Simulation summary

Crystal	Symmetry	System	Functional	Remark	Result
monoclinic ordered WS$_{1.5}$Se$_{0.5}$	P2/m	sheet, 1 layer	PBE+D3(BJ)	-	m$_{h}$* (harmonic average over directions) 0.438 m₀
trigonal ordered Na$_{0.5}$Li$_{0.5}$Se$_{0.5}$S$_{0.5}$	P3m1	-	DFT-PBE	-	m$_{h}$* (harmonic average over directions) 1.347 m₀
Sn2PtSSe5	Cm	-	DFT (LDA)	-	m$_{h}$* (harmonic average over directions) 0.332 m₀
tetragonal ordered PbMo$_{0.5}$W$_{0.5}$O$_{4}$	I-4	-	LAK	-	m$_{h}$* (harmonic average over directions) 1.488 m₀; PbWO$_{4}$–PbMoO$_{4}$ mixing energy (I41/a endmembers as reference) 0.139 meV/atom
2H-molybdenum(IV) telluride	-	sheet, 2 layers	rev-vdW-DF2	doubtful	m$_{h}$* (harmonic average over directions) 8.391 m₀
triclinic ordered Sn$_{0.25}$Si$_{0.25}$Ge$_{0.5}$O$_{2}$	P-1	-	DFT-r2SCAN	-	m$_{h}$* (harmonic average over directions) 1.351 m₀; SnGe$_{3}$O$_{8}$–SnSi$_{3}$O$_{8}$ mixing energy (C2/m endmembers as reference) 10.38 meV/atom
CdAl2S4	C2	-	DFT-r2SCAN	doubtful	m$_{h}$* (harmonic average over directions) 2.055 m₀
monoclinic ZrSnSSe$_{3}$	Cm	sheet, 1 layer	DFT (LDA)	-	m$_{h}$* (harmonic average over directions) 0.276 m₀
monoclinic SnGe$_{2}$SeTe$_{2}$	Cm	-	PW91	-	m$_{h}$* (harmonic average over directions) 0.279 m₀
trigonal ZrSSe	P3m1	-	r2SCAN+D3(BJ)	-	m$_{h}$* (harmonic average over directions) 0.402 m₀
triclinic ordered Mg$_{0.5}$Zn$_{0.5}$Sn$_{0.5}$Ge$_{0.5}$N$_{2}$	P1	-	DFT-PBE	-	m$_{h}$* (harmonic average over directions) 0.438 m₀; Zn$_{2}$SnGeN$_{4}$–Mg$_{2}$SnGeN$_{4}$ mixing energy (Pc endmembers as reference) -1.373 meV/atom
cubic ordered Mg$_{0.5}$Zn$_{0.5}$Al$_{2}$O$_{4}$	F-43m	-	mBJ	-	m$_{h}$* (harmonic average over directions) 1.415 m₀
trigonal ordered Sn$_{0.5}$Si$_{0.5}$C	P3m1	-	PBE+D3(BJ)	-	m$_{h}$* (harmonic average over directions) 0.447 m₀
trigonal Mg$_{3}$ZnCd$_{2}$S$_{3}$Se$_{3}$	P31m	-	DFT-PBEsol	-	m$_{h}$* (harmonic average over directions) 0.345 m₀; polycrystalline shear modulus in the Voigt-Reuss-Hill approximation 17.57 GPa; modulus of elasticity (Hill average) 47.74 GPa; highest Γ-point phonon frequency of the simulation cell 326.9 cm-1; MgCdSSe–MgZnSSe mixing energy (P3m1 endmembers as reference) -4.414 meV/atom; Voigt-Reuss-Hill Poisson ratio ν$_{VRH}$ 0.359
rhombohedral ordered Mg$_{0.5}$Cd$_{0.25}$Zn$_{0.25}$O	R3m	-	LDA+U	-	m$_{h}$* (harmonic average over directions) 1.160 m₀
rhombohedral GeSb$_{2}$Se$_{2}$Te$_{2}$	R3m	-	DFT (LDA)	-	m$_{h}$* (harmonic average over directions) 0.244 m₀